First-principles data

At the DFT-r2SCAN level, ordered GeTe<sub>0.5</sub>S<sub>0.5</sub> (space group P2<sub>1</sub>/m) shows a C11 of 79.8 GPa, a C12 of -0.5 GPa, a C13 of -4.5 GPa, a C22 of 81.8 GPa, a C23 of 27.4 GPa and a C33 of 26.4 GPa.